At the PBEsol on HSE06 geometries level, interstitial Nb in diamond cubic Si (Fd-3m) (charge +2, spin 3/2, about Td symmetry, nucleus: Si with 4 Si at 2.36 Å, 9.73 Å from the atom with the most spin, mean of 12 alike) (remark: sensitive to the k-mesh; the isotropic part lacks core polarization) shows an isotropic ²⁹Si hyperfine parameter A_iso of -1.03 MHz and a silicon-29 dipolar hyperfine coupling constant (A∥ − A_iso)/2 of -0.20 MHz.

According to PBEsol on HSE06 geometries, O on C's site in 3C-SiC (F-43m) (3C polytype, charge +1, spin 1/2, about Td symmetry, nucleus: Si with 3 C at 1.84 Å and 1 O at 2.02 Å, with the most spin, mean of 4 alike) (remark: the cell is far too small for this state; the isotropic part lacks core polarization) has an isotropic ²⁹Si hyperfine parameter A_iso of -7.16 MHz and a silicon-29 dipolar hyperfine coupling constant (A∥ − A_iso)/2 of -4.76 MHz.

At the DD-PBE0 on HSE06 geometries level, a substitutional Tc impurity at the Si site in α-quartz SiO₂ (charge +2, spin 1/2, about C2 symmetry, nucleus: Si with 4 O at 1.58 to 1.73 Å, 3.26 Å from the atom with the most spin, mean of 2 alike) (remark: the isotropic part lacks core polarization) shows an isotropic ²⁹Si hyperfine parameter A_iso of -8.43 MHz and a silicon-29 dipolar hyperfine coupling constant (A∥ − A_iso)/2 of -1.36 MHz.

According to DD-PBE0 on HSE06 geometries, a vacancy of Si next to interstitial O in beta-Si3N4 (P63/m) (charge +3, spin 1/2, about C1 symmetry, nucleus: Si with 4 N at 1.71 to 1.77 Å, 2.68 Å from the atom with the most spin) (remark: the isotropic part lacks core polarization) has an isotropic ²⁹Si hyperfine parameter A_iso of -35.3 MHz and a silicon-29 dipolar hyperfine coupling constant (A∥ − A_iso)/2 of -3.89 MHz.

According to r2SCAN on HSE06 geometries, the N–vacancy complex (N_O–Vac_O) in Si₂N₂O (Cmc2₁) (charge 0, spin 1/2, about Cs symmetry, nucleus: Si with 3 N at 1.75 to 1.77 Å, 3.02 Å from the atom with the most spin, mean of 2 alike) (remark: the isotropic part lacks core polarization) has an isotropic ²⁹Si hyperfine parameter A_iso of 3.54 MHz and a silicon-29 dipolar hyperfine coupling constant (A∥ − A_iso)/2 of -0.50 MHz.